## Pd4GeSi3 [Pm], (001)-plane biaxial strain: +3.6%
DFT-PBEsol results
distance from germanium to the furthest atom in its first coordination sphere: 2.952 angstrom
out-of-plane strain normal to (001): -3.514 %

## titanium chromium germanide (TiCr2Ge6) [C222], (001)-plane biaxial strain: -3%
DFT-PBE results
distance from germanium to the furthest atom in its first coordination sphere: 2.707 angstrom
out-of-plane strain normal to (001): 1.365 %

## WMoGeSi3 [Amm2], -1.5% uniaxial strain along [010]
DFT-PBE results
distance from germanium to the furthest atom in its first coordination sphere: 2.679 angstrom
mean lateral strain ε_lat: 0.221 %

## GeSi2 [C2/m], +1.5% biaxial strain in the (001) plane
DFT-PBEsol results
distance from germanium to the furthest atom in its first coordination sphere: 2.485 angstrom
out-of-plane strain normal to (001): -0.946 %